Simulation summary

| Formula | Space group | System | Method | Remark | Surface energy [J/m²] |
|---|---|---|---|---|---|
| Sn5O6 | P-1 | (100) surface | r2SCAN meta-GGA | - | 0.07 |
| Cs2Cd3S4 | Ccce | (001) surface | r2SCAN+rVV10 | - | 0.44 |
| CuBS₂ | I4̄2d | (102) surface plane | r2SCAN+rVV10 | - | 0.67 |
| B1 CrN | - | (100) surface plane | r2SCAN meta-GGA | - | 1.77 |
| GaSn2Bi | I-42d | (112) surface | r2SCAN+rVV10 | - | 0.56 |
| LiMg16Zn15Te31F | Cm | (010) surface | r2SCAN meta-GGA | - | 0.33 |
| NiTe | R3m | (022̄1) surface plane, spin polarization neglected | r2SCAN meta-GGA | - | 0.54 |
| Ti₃IrO | Cmcm | (130) surface plane | r2SCAN meta-GGA | - | 1.90 |
| TaIr₄Ge | P2₁/m | (001) surface plane | r2SCAN meta-GGA | - | 1.34 |
| Mn5Co6Si | Immm | (001) surface | r2SCAN meta-GGA | - | 2.33 |
| AlSb₃ | P6₃mc | (112̄0) surface plane | r2SCAN+rVV10 | - | 0.24 |
| Re₃B₄ | P6₃/mmc | (101̄0) surface plane | r2SCAN meta-GGA | - | 2.54 |
| TaNb4S4 | Pm | (10-2) surface | r2SCAN meta-GGA | - | 1.31 |
| LuGeSe3 | P21/c | (101) surface | r2SCAN+D4 | - | 0.24 |
| ZnAl₂GeAs₄ | Cmc2₁ | (010) surface plane | r2SCAN meta-GGA | - | 0.62 |
| TiNiRh₂ | P4/mmm | (111) surface plane | r2SCAN meta-GGA | - | 2.35 |
| LuCdAsSe | P3m1 | (011̄1) surface plane | r2SCAN+rVV10 | may be polar | 0.73 |
| Be₂Si₂SbAs₃ | C2 | (101) surface plane | r2SCAN meta-GGA | - | 0.98 |
| (N₂O)(SO₂F₂)₃ | P1 | (104̄) surface plane | r2SCAN+rVV10 | - | 0.13 |
| MgPdBi | P6₃/mmc | (112̄3) surface plane | r2SCAN+rVV10 | perhaps lowered by a distortion | 0.50 |
| Cu2Te3 | C2/m | (112) surface | r2SCAN+rVV10 | - | 0.39 |
| Zr3Ir4 | R-3 | (11-20) surface | r2SCAN meta-GGA | - | 1.98 |
| Sc₆Hf₂Zr | Amm2 | (133) surface plane | DFT (PBEsol) | - | 1.52 |
| Mg15BeSnSi15As24P8 | P1 | (-122) surface | r2SCAN meta-GGA | - | 0.77 |